DFT results

orthorhombic Ru3CoRh2Al6 (space group Cmmm), platinum substituting for cobalt, 1 in 4 by HSE06 → mean density of states in a window of roughly ±0.4 eV centred on EF 0.261 states/eV per atom